First-principles data

compound & space group & system & method & remark & result \\
\hline
(0001) face of β-Si$_{3}$N$_{4}$ bearing 6.0 NH$_{2}$ and 6.0 NH per 100 Å² & - & reaction N-H* + Al(NMe2)3 → N-Al(NMe2)2* + HNMe2 (first ligand exchange), 1.50 nm² cell & HSE06-D3(BJ)//r²SCAN+rVV10 & - & position of the reacted slab's lowest empty electronic state relative to E$_{vac}$ after release of any product gas -0.80 eV \\
3C-SiC & F-43m & Al on Si's site next to C on Si's site, 3C polytype, charge 0, spin 1/2, about Cs symmetry, nucleus: C with 3 Si at 1.85 to 1.87 Å and 1 Al at 1.95 Å, 3.27 Å from the atom with the most spin, mean of 2 alike & PBEsol on HSE06 geometries & - & ¹³C Fermi contact term a 4.52 MHz; b(¹³C) (where A∥ = a + 2b) 5.31 MHz; Voronoi spin population of the atom 0.050 electrons \\
the reaction Ru(EtCp)(dmpd)* → Ru(EtCp)* + dmpd* on Ru(0001) precovered with 3.8 NH per nm² & - & 1.59 nm² cell, dmpd: 2,4-dimethylpentadienyl & RPBE//rev-vdW-DF2 & the barrier may be too high, as the path starts above the reactants' lowest state; the path may rise further; only an estimate, as no saddle converged; the reactant is unbound in this method, so this means little & forward barrier E$_{a}$,fwd, referenced to the adsorbed reactant 2.43 eV \\
cubic InP & F$\bar{4}$3m, no. 216 & $\mathrm{V_{P}}$-$\mathrm{Sn_{In}}$ pair, charge +1, spin 1/2, about Cs symmetry, nucleus: P with 3 In at 2.57 Å and 1 Sn at 2.61 Å, 4.83 Å from the atom with the most spin & r²SCAN on HSE06 geometries & this charge is never the stable one; the isotropic part lacks core polarization & ³¹P isotropic hyperfine interaction a$_{iso}$ 75.1 MHz; ³¹P anisotropic hyperfine coupling constant b (A∥ = a + 2b) 8.53 MHz \\